Simulation summary

formula  space group  system  functional  remark  result
VTi2Si2C5  P3m1  +3% biaxial strain in the (11-20) plane, other dimensions held  GGA-PBEsol  -  mean distance to the nearest neighbour 1.959 Å; shortest distance from V to its first shell of neighbours 1.970 Å; longest distance from V to its first shell of neighbours 1.996 Å
TiMnIrNi  P42/mmc  on the lattice of TiMnIrRu  r²SCAN  -  mean distance to the nearest neighbour 2.639 Å; mean distance from the Ni site to its 8 nearest neighbours 2.639 Å
SrCu2GeSe4  P3221  on the lattice of SrCu2GeS4  r²SCAN  -  mean distance to the nearest neighbour 2.389 Å; mean distance from the Se site to its 3 nearest neighbours 2.319 Å
InNi4  Immm  on the lattice of PtNi4  r²SCAN  -  mean distance to the nearest neighbour 2.383 Å; mean distance from the In site to its 12 nearest neighbours 2.612 Å
PuRuB4  Cmmm  +3% uniaxial strain along [010], other dimensions held  GGA-PBEsol  not the ground state  mean distance to the nearest neighbour 1.993 Å; shortest distance from B to its first shell of neighbours 1.753 Å; longest distance from B to its first shell of neighbours 1.894 Å
PbLaAlS4  P21/m  on the lattice of BaLaAlS4  r²SCAN  -  mean distance to the nearest neighbour 2.398 Å; mean distance from the Pb site to its 8 nearest neighbours 3.304 Å
LaNi2AsN  Cmcm  +4.5% shear strain between [001] and [010]  r²SCAN  -  mean distance to the nearest neighbour 2.156 Å; shortest distance from Ni to its first shell of neighbours 1.954 Å; longest distance from Ni to its first shell of neighbours 1.958 Å
Cs2AgGeBr5Cl  I4mm  on the lattice of Cs2AgPbBr5Cl  r²SCAN  -  mean distance to the nearest neighbour 2.925 Å; mean distance from the Ge site to its 6 nearest neighbours 2.691 Å